B2S2O9 [C2] | DD-r2SCANH | excess of the least direct gap over the band gap by DD-r2SCANH: 0.31 eV
trigonal CaI2 [P-3m1, no. 164] | DD-r2SCANH with spin-orbit coupling | excess of the least direct gap over the band gap by DD-r2SCANH: 0.72 eV
cubic RbTlMg2F6 [Fm-3m, no. 225] | DD-r2SCANH with spin-orbit coupling | excess of the least direct gap over the band gap by DD-r2SCANH: 0.07 eV
Cs2Mg2(SO4)3 [P63] | DD-r2SCANH with spin-orbit coupling | excess of the least direct gap over the band gap by DD-r2SCANH: 0.00 eV
orthorhombic Cs2Al2Si3O10 [Fdd2, no. 43] | DD-r2SCANH with spin-orbit coupling | excess of the least direct gap over the band gap by DD-r2SCANH: 0.00 eV
matlockite-type YOCl | DD-r2SCANH with spin-orbit coupling | excess of the least direct gap over the band gap by DD-r2SCANH: 0.00 eV
MgPdF6 [R-3] | DD-r2SCANH with spin-orbit coupling | excess of the least direct gap over the band gap by DD-r2SCANH: 0.00 eV
HgZnO2 [R-3m] | DD-r2SCANH with spin-orbit coupling | excess of the least direct gap over the band gap by DD-r2SCANH: 0.05 eV